Calculated properties

Calculations on an O atom (bonded to 1 Ga and 3 Zn; 3.88 Å from the defect) at interstitial H (charge +1; as a hydroxyl; nearest metals Zn at 2.4 Å, In at 2.6 Å, Ga at 2.6 Å, In at 2.8 Å and In at 2.9 Å) in amorphous InGaZnO4 quenched at 270 K/ps with HSE06 on r2SCAN geometries (remark: such values missed their lab check; a learned potential made the glass) yield a ¹⁷O quadrupole coupling constant (C_Q) of -3.30 MHz.
With RPBE//rev-vdW-DF2, we obtain for Al(C2H5)2(ads) → Al(C2H5)(ads) + C2H5(ads) on mixed-terminated (Al/Sc) Al3Sc(111) (remark: this method puts whole depositions too far uphill) a reaction energy for separately adsorbed reactants and products of 0.06 eV.